Calculated properties

Q: What does DFT-r2SCAN give for an In atom (bonded to 5 O; 3.02 Å from the defect) at interstitial H (charge -1; as a hydroxyl; nearest metals In at 2.5 Å, Zn at 2.5 Å, In at 2.6 Å, In at 2.7 Å and In at 3.0 Å) in indium zinc oxide (amorphous, 2 In per 1 Zn) (remark: such values missed their lab check, which had only other elements; a learned potential made the glass; it may ionize in a larger cell; metals trap two of the electrons, and in HSE06 such forms are almost never as stable as charge +1)?
A: The ¹¹⁵In nuclear quadrupole coupling constant (C_Q) is 105 MHz and the EFG asymmetry parameter η is 0.87.

Task: estimate the LAK on r2SCAN geometries result for a Zn atom (bonded to 4 O; 2.66 Å from the defect) at interstitial H (charge -1; as a hydroxyl; nearest metals Zn at 2.2 Å, In at 2.4 Å, Zn at 2.4 Å, Zn at 2.7 Å and Zn at 3.0 Å) in In-Ga-Zn oxide (amorphous, 1:1:2 metal atomic ratio) (remark: such values missed their lab check; a learned potential made the glass; it may ionize in a larger cell; metals trap two of the electrons, and in HSE06 such forms are almost never as stable as charge +1).
Answer: QCC C_Q for Zn-67 23.6 MHz

Task: estimate the DFT-r2SCAN result for a Ga atom (bonded to 5 O; 3.18 Å from the defect) at an O vacancy with one H 3.9 Å away (charge -1; as H on metal; the missing O was bonded to 1 Ga and 3 Zn; the metals nearest to the vacant site are Ga at 1.6 Å, Zn at 1.6 Å, Ga at 2.0 Å, Ga at 3.2 Å and Ga at 3.3 Å) in In-Ga-Zn oxide (amorphous, 1:3:2 metal atomic ratio) (remark: not checked against measurements; a learned potential made the glass; it may ionize in a larger cell; metals trap two of the electrons, and in HSE06 such forms are almost never as stable as charge +1; without the cell's charged background, about 0.2 eV higher per unit of positive charge; with the core hole its sign may differ).
Answer: initial-state Ga 1s binding energy relative to the average for gallium in the defect-free film -0.17 eV and Ga 1s binding energy shift in the initial-state approximation, relative to the same atom without the defect -0.14 eV

Q: What does DD-r2SCAN give for P on Si's site next to a vacancy of N in β-Si3N4 (P63/m) (on the N site with 3 Si neighbours at a mean 1.74 Å, net spin 1 μB at charge -1 and 0 μB at charge -2) (remark: one charge is never the lowest (negative U); such values missed their lab check)?
A: The PL band width W(0 K) for electron capture by the -1 state is 0.51 eV and the emission bandwidth at 0 K for hole capture by a center of charge -2 is 0.49 eV.

Q: What does HSE06 on r2SCAN geometries give for a Ga atom (bonded to 5 O at 1.87 to 2.04 Å) in amorphous Ga2O3 (defect-free, quenched sample 8) (remark: such values missed their lab check; a learned potential made the glass; the sign means little, as η is near 1)?
A: The nuclear quadrupole coupling constant C_Q of ⁷¹Ga is 8.5 MHz.

Q: What does rev-vdW-DF2 give for the step in which adsorbed RuHCl3 and adsorbed H react to give adsorbed RuCl3 and adsorbed H2 on Al/Ru-terminated RuAl(110) (remark: this method puts whole depositions too far uphill)?
A: The reaction energy at infinite separation of the adsorbed species is 0.66 eV.

Task: estimate the DFT-r2SCAN result for an In atom (bonded to 5 O at 2.07 to 2.26 Å) in indium zinc oxide (amorphous, 1 In per 3 Zn) (defect-free, quenched sample 7) (remark: such values missed their lab check, which had only other elements; a learned potential made the glass).
Answer: ¹¹⁵In nuclear quadrupole coupling constant (C_Q) -198 MHz and EFG asymmetry parameter η 0.29

Task: estimate the HSE06 at r2SCAN's lattice result for C on Al's site next to Cl on O's site in α-Al2O3 (R-3c) (charge +1, C1 symmetry, local vibrational mode: the highest of 3, mainly a stretch of O-C) (remark: its lab check passed, but had no case like this).
Answer: harmonic vibrational wavenumber 1217 cm⁻¹

Task: estimate the harmonic transition-state theory on RPBE//rev-vdW-DF2 result for Cl transfer from adsorbed CpZrCl3 to adsorbed AlCl2, giving CpZrCl2* + AlCl3*, on Al-terminated D0₂₃ ZrAl3(110) (remark: no saddle was found on the path).
Answer: common logarithm of the rate constant of the forward reaction in s⁻¹ per site, at 200 °C and unit coverages 10.1, common logarithm of the rate constant of the forward reaction in s⁻¹ per site, at 300 °C and unit coverages 10.6, common logarithm of the rate constant of the forward reaction in s⁻¹ per site, at 400 °C and unit coverages 11.0 and log10 of the reverse rate coefficient in s⁻¹ per surface site at 300 °C, for unit coverages of the reacting species 5.8

Task: estimate the r2SCAN+rVV10//rev-vdW-DF2 result for COOH adsorbed on Ru(0001) precovered with 0.6 cymene per nm² (1.59 nm² cell, cymene: p-cymene) (remark: the same calculation in rev-vdW-DF2 missed its lab check on clean surfaces).
Answer: formation energy relative to H2O(g), CH4(g) and H2(g) 0.98 eV

Task: estimate the RPBE//rev-vdW-DF2 result for the reaction Si3H8* → SiH3SiHSiH3* + H* on Si-terminated IrSi(011) (axes b < a < c) precovered with 4.4 PF3 per nm² (1.57 nm² cell) (remark: not checked against measurements; an adsorbate has partly split).
Answer: reaction energy at infinite separation of the adsorbed species 0.77 eV

Task: estimate the rev-vdW-DF2 result for the reaction Rh(C2H4)2(acac)(g) + 1/2 CH3OH(g) → Rh(s) + Hacac(g) + 2 C2H4(g) + 1/2 HCHO(g) (Hacac: acetylacetone (enol), acac: acetylacetonate) (remark: this method missed its lab check, putting depositions too far uphill).
Answer: ΔE_rxn (electronic) 0.50 eV, free energy of reaction, ΔG_r, at 200 °C and a partial pressure of 1 bar for each gas -1.20 eV, free energy of reaction, ΔG_r, at 300 °C and a partial pressure of 1 bar for each gas -1.52 eV and free energy of reaction, ΔG_r, at 400 °C and a partial pressure of 1 bar for each gas -1.83 eV